{"compound": "amorphous Al2O3 with 7.2 OH groups/nm²", "system": "Cl atom (bonded to Ta; accepting an H bond from O; one of 4 alike) of intact adsorbed TaCl5, coverage = 0.90/nm2", "method": "r²SCAN ΔSCF on r²SCAN+rVV10 geometries", "remark": "not checked against measurements; one small patch, and a learned potential made the glass; the surface is metastable, as it has a lower form; a bond of the surface opens", "core-level Cl 2p3/2 binding-energy shift (relative to Cl bonded to Ta in gaseous TaCl5, a mean over 5 such atoms) [eV]": -2.69, "initial-state part of the Cl 2p3/2 shift (relative to Cl bonded to Ta in gaseous TaCl5, a mean over 5 such atoms) [eV]": -1.96, "final-state (screening) part of the Cl 2p3/2 shift (relative to Cl bonded to Ta in gaseous TaCl5, a mean over 5 such atoms) [eV]": -0.73}
{"compound": "adsorbate-free Ta (110) facet", "system": "Cl atom (bonded to 4 Ta of the surface) of reacted MoCl5 (split into Mo (on Ta) and 5 × Cl (on Ta)), coverage = 0.81/nm2", "method": "r²SCAN ΔSCF on r²SCAN+rVV10 geometries", "remark": "not checked against measurements; other products may be lower", "core-level Cl 2p3/2 binding-energy shift (relative to Cl bonded to H in gaseous HCl, after adding the adsorbate-free surface's work function) [eV]": -2.65, "initial-state part of the Cl 2p3/2 shift (relative to Cl bonded to H in gaseous HCl, after adding the adsorbate-free surface's work function) [eV]": 1.66, "final-state (screening) part of the Cl 2p3/2 shift (relative to Cl bonded to H in gaseous HCl, after adding the adsorbate-free surface's work function) [eV]": -4.31}
{"compound": "bare Ge(100), with buckled dimers (p(2×2))", "system": "Cl atom (in Cl3Ti; bonded to Ti, and to Ge of the surface) of the adsorbed product of the step TiCl4 → TiCl3* + Cl*, coverage 0.78 per nm²", "method": "HSE06 ΔSCF on r²SCAN+rVV10 geometries", "remark": "not checked against measurements; the product may have lower forms", "core-level Cl 2p3/2 binding-energy shift (relative to Cl bonded to Ti in gaseous TiCl4) [eV]": -2.07}
{"compound": "bare cubic TaN(100), distorted", "system": "Cl atom (bonded to Si, and to Ta of the surface; Cl-Si 2.28 Å, Cl-surface Ta 2.62 Å; one of 2 alike) of intact adsorbed Si2Cl6, coverage 0.65 per nm²", "method": "r²SCAN ΔSCF on r²SCAN+rVV10 geometries", "remark": "not checked against measurements; the thin slab distorts; the surface is metastable, as it has a lower form; partly dissociated, with a bond stretched by over 18%; the slab is probably too thin, so it may be 0.4 eV off", "core-level Cl 2p3/2 binding-energy shift (relative to Cl bonded to Si in gaseous Si2Cl6, after adding the adsorbate-free surface's work function) [eV]": -3.22, "initial-state part of the Cl 2p3/2 shift (relative to Cl bonded to Si in gaseous Si2Cl6, after adding the adsorbate-free surface's work function) [eV]": -0.72, "final-state (screening) part of the Cl 2p3/2 shift (relative to Cl bonded to Si in gaseous Si2Cl6, after adding the adsorbate-free surface's work function) [eV]": -2.50}
{"compound": "α-cristobalite SiO2(101) surface with 4.9 single silanol groups per nm²", "system": "Cl atom (in Cl3HOV; bonded to V; one of 2 alike) of the adsorbed product of the step O-H* + VOCl3 → O-VCl3(OH)*, coverage = 0.61/nm2", "method": "PBEsol ΔSCF on r²SCAN+rVV10 geometries", "remark": "not checked against measurements; the product may have lower forms", "core-level Cl 2p3/2 binding-energy shift (relative to Cl bonded to V in gaseous VOCl3) [eV]": -1.72}
{"compound": "O(2×1)/Mo(110) with threefold-hollow adsorption at θ_O = 0.5", "system": "Cl atom (bonded to Ta; Cl-Ta 2.26 Å; one of 2 alike) of intact adsorbed TaCl5, coverage = 0.89/nm2", "method": "PBEsol ΔSCF on r²SCAN+rVV10 geometries", "remark": "not checked against measurements; at best metastable, as a reacted form is lower", "core-level Cl 2p3/2 binding-energy shift (relative to Cl bonded to Ta in gaseous TaCl5, a mean over 5 such atoms, after adding the adsorbate-free surface's work function) [eV]": -1.89}
{"compound": "O(2×2)/Ru(0001) surface with hcp-site O at 1/4 ML coverage", "system": "Cl atom (bonded to Nb, and to Ru of the surface; one of 2 alike) of intact adsorbed NbCl5, coverage = 0.99/nm2", "method": "PBEsol ΔSCF on r²SCAN+rVV10 geometries", "remark": "not checked against measurements", "core-level Cl 2p3/2 binding-energy shift (relative to Cl bonded to Nb in gaseous NbCl5, a mean over 5 such atoms, after adding the adsorbate-free surface's work function) [eV]": -1.93}
{"compound": "bare, unpassivated (100) TiN", "system": "Cl atom (bonded to W, and to Ti of the surface; Cl-W 2.41 Å, Cl-surface Ti 2.43 Å; one of 2 alike) of intact adsorbed WOCl4, coverage = 0.86/nm2", "method": "r²SCAN ΔSCF on r²SCAN+rVV10 geometries", "remark": "not checked against measurements", "core-level Cl 2p3/2 binding-energy shift (relative to Cl bonded to W in gaseous WOCl4, after adding the adsorbate-free surface's work function) [eV]": -3.97, "initial-state part of the Cl 2p3/2 shift (relative to Cl bonded to W in gaseous WOCl4, after adding the adsorbate-free surface's work function) [eV]": -1.86, "final-state (screening) part of the Cl 2p3/2 shift (relative to Cl bonded to W in gaseous WOCl4, after adding the adsorbate-free surface's work function) [eV]": -2.11}
{"compound": "Ir(111) with one fcc-bound O atom per four top-layer Ir atoms (2×2 periodicity)", "system": "Cl atom (bonded to Ta; Cl-Ta 2.34 Å) of intact adsorbed TaCl5, coverage = 0.98/nm2", "method": "r²SCAN ΔSCF on r²SCAN+rVV10 geometries", "remark": "not checked against measurements; at best metastable, as a reacted form is lower; a bond of the surface opens", "core-level Cl 2p3/2 binding-energy shift (relative to Cl bonded to Ta in gaseous TaCl5, a mean over 5 such atoms, after adding the adsorbate-free surface's work function) [eV]": -2.78, "initial-state part of the Cl 2p3/2 shift (relative to Cl bonded to Ta in gaseous TaCl5, a mean over 5 such atoms, after adding the adsorbate-free surface's work function) [eV]": -1.16, "final-state (screening) part of the Cl 2p3/2 shift (relative to Cl bonded to Ta in gaseous TaCl5, a mean over 5 such atoms, after adding the adsorbate-free surface's work function) [eV]": -1.62}
{"compound": "bare monoclinic HfO2(001)", "system": "Cl atom (in Cl3Si; bonded to Si; one of 2 alike) of reacted SiCl4 (split into Cl3Si (on Hf and O) and Cl (on Hf)), coverage 0.95 per nm²", "method": "HSE06 ΔSCF on r²SCAN+rVV10 geometries", "remark": "not checked against measurements; the surface is metastable, as it has a lower form; includes a rearrangement of the slab; other products may be lower", "core-level Cl 2p3/2 binding-energy shift (relative to Cl bonded to Si in gaseous SiCl4) [eV]": -0.68}
{"compound": "adsorbate-free Co (0001) facet", "system": "Cl atom (bonded to 3 Co of the surface) of the adsorbed product of the step TaCl5 → TaCl4* + Cl*, coverage = 1.19/nm2", "method": "r²SCAN ΔSCF on r²SCAN+rVV10 geometries", "remark": "not checked against measurements; the product may have lower forms", "core-level Cl 2p3/2 binding-energy shift (relative to Cl bonded to Ta in gaseous TaCl5, a mean over 5 such atoms, after adding the adsorbate-free surface's work function) [eV]": -2.32, "initial-state part of the Cl 2p3/2 shift (relative to Cl bonded to Ta in gaseous TaCl5, a mean over 5 such atoms, after adding the adsorbate-free surface's work function) [eV]": 0.24, "final-state (screening) part of the Cl 2p3/2 shift (relative to Cl bonded to Ta in gaseous TaCl5, a mean over 5 such atoms, after adding the adsorbate-free surface's work function) [eV]": -2.56}
{"compound": "bare, unpassivated (110) NiAl", "system": "Cl atom (bonded to W, and to Al of the surface; Cl-W 2.72 Å, Cl-surface Al 2.27 Å) of intact adsorbed WOCl4, coverage = 1.08/nm2", "method": "PBEsol ΔSCF on r²SCAN+rVV10 geometries", "remark": "not checked against measurements; partly dissociated, with a bond stretched by over 18%", "core-level Cl 2p3/2 binding-energy shift (relative to Cl bonded to W in gaseous WOCl4, after adding the adsorbate-free surface's work function) [eV]": -2.77}
{"compound": "bare wurtzite ZnO(10-10)", "system": "Cl atom (bonded to 2 Zn of the surface) of reacted BCl3 (split into BCl2 (on O and Zn) and Cl (on Zn)), coverage 0.75 per nm²", "method": "PBEsol ΔSCF on r²SCAN+rVV10 geometries", "remark": "not checked against measurements; other products may be lower", "core-level Cl 2p3/2 binding-energy shift (relative to Cl bonded to B in gaseous BCl3) [eV]": -3.07}
{"compound": "AlN(0001) with 3/4 ML of F (1 ML = one per top-layer Al atom)", "system": "Cl atom (bonded to B) of intact adsorbed BCl3, coverage = 1.00/nm2", "method": "PBEsol ΔSCF on r²SCAN+rVV10 geometries", "remark": "not checked against measurements; the slab has an unscreened polarization field; a bond of the surface opens", "core-level Cl 2p3/2 binding-energy shift (relative to Cl bonded to B in gaseous BCl3) [eV]": -0.94}
{"compound": "bare β-Ga2O3 (010) surface", "system": "Cl atom (in CH3AlCl; bonded to Al, and to Ga of the surface) of reacted AlMe2Cl (split into CH3AlCl (on Ga and O) and CH3 (on Ga)), coverage = 0.73/nm2", "method": "r²SCAN ΔSCF on r²SCAN+rVV10 geometries", "remark": "not checked against measurements; the surface is metastable, as it has a lower form; other products may be lower", "core-level Cl 2p3/2 binding-energy shift (relative to Cl bonded to Al in gaseous AlMe2Cl) [eV]": 0.53, "initial-state part of the Cl 2p3/2 shift (relative to Cl bonded to Al in gaseous AlMe2Cl) [eV]": 1.99, "final-state (screening) part of the Cl 2p3/2 shift (relative to Cl bonded to Al in gaseous AlMe2Cl) [eV]": -1.46}
{"compound": "bare Pt(111)", "system": "Cl atom (bonded to 3 Pt of the surface; one of 2 alike) of the adsorbed product of the step TiCl3* → TiCl2* + Cl* (earlier: TiCl4 dissociates at its bond to Cl), coverage 0.94 per nm²", "method": "PBEsol ΔSCF on r²SCAN+rVV10 geometries", "remark": "not checked against measurements; the program warned about the relaxation's electronic state; the product may have lower forms", "core-level Cl 2p3/2 binding-energy shift (relative to Cl bonded to Ti in gaseous TiCl4, after adding the adsorbate-free surface's work function) [eV]": -1.73}
{"compound": "bare CoSi2(111), ending in a Si-Co-Si trilayer", "system": "Cl atom (in Cl3Nb; bonded to Nb) of reacted NbCl5 (split into Cl3Nb (on Co and Si) and 2 × Cl (on Si)), coverage 0.91 per nm²", "method": "PBEsol ΔSCF on r²SCAN+rVV10 geometries", "remark": "not checked against measurements; other products may be lower", "core-level Cl 2p3/2 binding-energy shift (relative to Cl bonded to Nb in gaseous NbCl5, a mean over 5 such atoms, after adding the adsorbate-free surface's work function) [eV]": -2.87}